Computed values

With PBEsol ΔSCF on r²SCAN+rVV10 geometries, we obtain for a surface Ru atom (bonded to O and 9 Ru, and to S of the adsorbate; 1.1 Å below the adsorbate-free surface's top heavy atom; one of 2 alike) beside intact adsorbed SF4 on Ru(0001) with one hcp-bound O atom per four top-layer Ru atoms (2×2 periodicity) (θ = 0.99 nm⁻²) (remark: its lab check passed, but had no case like this; at best metastable, as a reacted form is lower; a bond of the surface opens) a Ru 3d5/2 binding energy (referenced to the Fermi level, calibrated to one measured line) of 279.98 eV and a Ru 3d5/2 BE shift from the substrate signal of -0.02 eV.
With LAK on r²SCAN geometries, we obtain for an O atom (bonded to 2 In and 2 Zn; 2.71 Å from the defect) at an O vacancy holding two H (charge +2; as one H on metal and a hydroxyl; the missing O was bonded to 2 In, 1 Ga and 1 Zn; nearest metals In at 2.2 Å, Zn at 2.2 Å, In at 2.3 Å, Ga at 2.3 Å and In at 3.4 Å) in amorphous In-Ga-Zn oxide (In:Ga:Zn = 5:1:3) (remark: such values missed their lab check; a learned potential made the glass) a NQCC C_Q for ¹⁷O of -2.30 MHz.
With HSE06 ΔSCF on r²SCAN geometries, we obtain for the Al–In complex (AlGa–InGa) in monoclinic gallium(III) oxide (charge 0, on the Ga site with 6 O at 1.94 to 2.07 Å, atom: In with 6 O at 2.07 to 2.21 Å, part of the defect) (remark: such values missed their lab check, which had only other elements) an In 3d core-level binding energy shift relative to substitutional In on the Ga site in charge state 0 of 0.03 eV.
With optB88-vdW//rev-vdW-DF2, we obtain for Ir(100) with adsorbed CCCH<sub>2</sub>CHC(O)O (remark: the same calculation in rev-vdW-DF2 missed its lab check) an E<sub>f</sub> [CH<sub>4</sub>(g)/H<sub>2</sub>O(g)/H<sub>2</sub>(g) reference] of 5.13 eV.
With r²SCAN ΔSCF on r²SCAN+rVV10 geometries, we obtain for a C atom (bonded to H, 2 C and Hf, and to Hf of the surface) of intact adsorbed HfCp(NMe2)3 on OH-terminated m-HfO<sub>2</sub>(001) (7.6 bridging OH nm⁻²) (θ = 0.95 nm⁻²) (remark: not checked against measurements; partly dissociated, with a bond stretched by over 18%; at best metastable, as a reacted form is lower) a shift in carbon 1s binding energy from that of carbon bonded to H, 2 C and Hf in gaseous cyclopentadienyltris(dimethylamido)hafnium of -1.24 eV, an initial-state part of the C 1s shift (relative to C bonded to H, 2 C and Hf in gaseous HfCp(NMe2)3) of -0.04 eV and a final-state relaxation contribution to the C 1s core-level shift, referenced to C bonded to H, 2 C and Hf in the free HfCp(NMe2)3 molecule of -1.20 eV.
Calculations on randomly distributed substitutional Co on Ni sites in nickel disilicide [Fm-3m] (c = 12.1/100 per lattice site, or 36% relative to Ni sites only) with DFT (PBEsol) yield a typical nearest-neighbor distance d(Co–Co) of 3.77 Å, a typical shortest Co–Ni distance for each Co atom of 3.76 Å, a typical shortest Co–Si distance for each Co atom of 2.28 Å, a typical nearest-neighbor distance d(Ni–Ni) of 3.75 Å, a typical shortest Ni–Si distance for each Ni atom of 2.30 Å and a typical nearest-neighbor distance d(Si–Si) of 2.64 Å.
With DFT (r2SCAN), we obtain for an O atom (bonded to 2 Ga and 1 Zn; 3.21 Å from the defect) at an O vacancy holding two H (charge 0; as two H on metals; the missing O was bonded to 3 Ga; nearest metals Ga at 1.9 Å, Ga at 2.1 Å, Ga at 2.6 Å, Ga at 3.0 Å and Ga at 3.4 Å) in amorphous ternary oxide containing gallium and zinc in a mole ratio of 5 to 1 (remark: not checked against measurements; a learned potential made the glass; with the core hole its sign may differ) a ΔE<sub>B</sub>(O 1s, initial state) with respect to the pristine-film O average of -0.70 eV and a defect-induced initial-state shift in the O 1s binding energy of the same atom of 0.10 eV.
With r²SCAN on HSE06 geometries, we obtain for the C–Ca complex (CAl–CaAl) in α-aluminum oxide [R-3c] (charge -1, spin 1/2, about C1 symmetry, nucleus: O with 1 C at 1.35 Å and 2 Al at 1.89 to 2.08 Å, 1.35 Å from the atom with the most spin) an eQV_zz/h at the ¹⁷O nucleus of -8.18 MHz and an atomic spin population (Voronoi partitioning) of 0.063 electrons.
With hybrid DFT (HSE06), we obtain for the Mn interstitial (Mn<sub>i</sub>) in zinc-blende ZnTe (remark: a lower state may be missing; this method missed its lab check) a highest stable charge state of 2 e.
With HSE06 on r²SCAN geometries, we obtain for an O atom (bonded to 2 In, 1 Ga and 1 Zn; 2.74 Å from the defect) at interstitial H (charge -1; as H on metal; nearest metals Ga at 1.8 Å, In at 1.9 Å, Ga at 2.6 Å, In at 2.8 Å and Zn at 3.5 Å) in amorphous InGaZnO<sub>4</sub> generated with a cooling rate of 3 K/ps (remark: such values missed their lab check; a learned potential made the glass; usually not the lowest form at this charge; includes a lasting rearrangement of the glass) a NQCC C_Q for ¹⁷O of -2.65 MHz.
With PBE0-D3(BJ) on r²SCAN+rVV10 geometries, we obtain for the reaction Si-H + HCl → Si-Cl + H2 of one molecule with one Si-H bond in silicon-rich hydrogenated amorphous silicon nitride (SiN:H) with 13% H (modelled as Si52N56H16) (at one 1.5 Å bond picked for a low transition state and for a low product, with the attacked Si bonded to 1 H, 2 N and 1 Si, and the leaving H to 1 Si) (remark: the glass is a bond-switching model) a computed E<sub>LUMO</sub> − E<sub>HOMO</sub> at Γ for the starting cell without the molecule of 4.08 eV, a computed Γ-point band gap of the supercell in the pre-reaction complex of 4.09 eV, a computed E<sub>g</sub> (Γ point, TS) of 3.75 eV and a computed Γ-point electronic gap of the cell in the reaction's final state of 4.07 eV.
With PW6B95-D3(BJ)//ωB97X-D3(BJ), we obtain for the gas-phase oxygen transfer Ir(hfac)(CO) + N2O → IrO(hfac)(CO) + N2 (hfac: hexafluoroacetylacetonate) (remark: the same calculation in ωB97M-V missed its lab check on transition metals' reaction enthalpies; strong spin-orbit coupling is left out) a molar reaction enthalpy Δ<sub>r</sub>H at T = 298 K of -209.8 kJ/mol.
With hybrid DFT (HSE06), we obtain for nitrogen vacancy (V_N) in the vicinity of the Si<sub>3</sub>N<sub>4</sub>/Si(111) interface (3-coordinated site (all Si) in amorphous Si<sub>3</sub>N<sub>4</sub>, 2.4 Å away from interface 1) (remark: one site in one model) a net spin magnetic moment in charge state 0 of 1 Bohr magnetons, a shortest Si-Si distance across the vacancy in charge state 0 of 2.59 Å and a highest Hirshfeld atomic spin density, on Si, q = 0 of 0.47 Bohr magnetons.
With r²SCAN on HSE06 geometries, we obtain for Cd on Ga's site next to Mg on Ga's site in wurtzite GaN [P63mc] (charge -1, spin 1/2, about Cs symmetry, nucleus: N with 3 Ga at 1.90 to 1.93 Å and 1 Cd at 2.15 Å, 3.49 Å from the atom with the most spin, mean of 2 alike) (remark: in a test radical the isotropic part was over 25% off the all-electron value) an a<sub>iso</sub>(¹⁴N) of 4.12 MHz and a ¹⁴N dipolar HFCC A<sub>dip</sub> (A∥ = A<sub>iso</sub> + 2A_dip) of 3.59 MHz.
Calculations on a single Ge adatom on a bare wurtzite ZnO (10-10) slab with transition-state theory on rev-vdW-DF2 with r²SCAN+rVV10's prefactor (remark: the same calculation in r2SCAN+rVV10 missed its lab check on barriers; the adatom is metastable, as it's lower once it enters or rearranges the surface) yield a Γ<sub>hop</sub> per path in the second easiest direction at 25 °C of 8.1e-13 s⁻¹, a Γ<sub>hop</sub> per path in the second easiest direction at 100 °C of 6.4e-08 s⁻¹, a Γ<sub>hop</sub> per path in the second easiest direction at 250 °C of 0.025 s⁻¹ and a Γ<sub>hop</sub> per path in the second easiest direction at 400 °C of 31 s⁻¹.
With PBEsol on r²SCAN+rVV10 geometries, we obtain for a free-standing ZrO<sub>2</sub> slab (parent phase: monoclinic P21/c, orientation: (-111), cation layers: 6) (clean surfaces, 2 Nd substituting for Zr and 1 O vacancy per 44 Å² cell, dopants in the surface cation layer) (remark: the same calculation in r2SCAN+rVV10 missed its lab check) a segregation energy from the film center, negative if favorable of -1.153 eV per Nd.
Calculations on S on N's site with added H near the interface of Al2O3 on GaN(0001) (4.1 Å into the GaN from interface 1, the Ga face, (0001), of GaN against Al2O3) with hybrid DFT (HSE06) (remark: one site in one model; its depth differs with its charge; this method missed its lab check) yield a trap energy E<sub>T</sub> − E<sub>V</sub> for the +2/0 transition, with respect to the GaN valence band of 2.82 eV.
With HSE06 on r²SCAN geometries, we obtain for an O atom (bonded to 2 Ga at 1.82 to 1.83 Å) in amorphous ternary oxide containing gallium and zinc in a mole ratio of 1 to 1 (no defects, quench #8) (remark: such values missed their lab check; a learned potential made the glass; the sign means little, as η is near 1) a NQCC C_Q for ¹⁷O of -5.06 MHz.
With harmonic transition-state theory on r²SCAN+rVV10//rev-vdW-DF2, we obtain for the reaction Si3H8* → SiH3SiHSiH3* + H* on Si-terminated Mo3Si(110) precovered with 5.9 I per nm² (1.35 nm² cell) (remark: the same calculation in rev-vdW-DF2 missed its lab check on clean surfaces' barriers; the layer rearranges into a higher form than its reference, and a lower one may exist) a log₁₀ of the reaction probability per gas-surface collision at 300 °C, without blocking by the layer of -12.3.
Calculations on a Mn atom occupying an Al lattice site (MnAl) in 2H-aluminum nitride (charge +2, spin 1, about C3v symmetry, nucleus: N with 1 Mn at 1.81 Å and 3 Al at 1.97 to 1.98 Å, 1.81 Å from the atom with the most spin) with hybrid DFT (HSE06) yield a site-projected net spin of p character (PAW sphere) of -0.046 electrons.
Calculations on F migration by the vacancy mechanism in cubic Y2O3 [Ia-3] (path: the lowest for long-range travel, on O's site, paired with a vacancy of O, charge +3) with DFT (r2SCAN) (remark: the pair may not be bound; not checked against measurements) yield a migration barrier E<sub>m</sub> of 1.12 eV.
With optB88-vdW on rev-vdW-DF2 geometries, we obtain for an ordered monolayer of the amine C4H11N (R-NH2 → RNH2*, R = butyl) on bare Pd(111) surface (Γ = 5.09 molecules nm⁻², 1/cell) (remark: this kind of calculation missed its lab check; r2SCAN+rVV10's magnetism here may be an artefact; such changes were mostly too negative; noisy by about 0.05 eV) a work function shift ΔΦ on coating of -3.17 eV.
With DFT (r2SCAN), we obtain for a Ti atom occupying an Al lattice site (TiAl) in cubic aluminum arsenide (charge +1, atom: Al with 4 As at 2.45 to 2.50 Å, 4.0 Å from the defect) a ground-state Bader charge of Al of 1.99 e and an Al Bader charge variation ΔQ with respect to the perfect lattice of 0.00 e.
Calculations on sphalerite-type GaN with Be and Hf occupying 25% and 25% of the cation sublattice, respectively (relaxed lattice parameters and positions (zero stress), one Ga<sub>24</sub>Be<sub>12</sub>Hf<sub>12</sub>N<sub>48</sub> SQS, no configurational averaging) with DFT-LDA (remark: not checked against measurements) yield an energy referenced to the wurtzite polymorph of 70.0 meV per formula unit.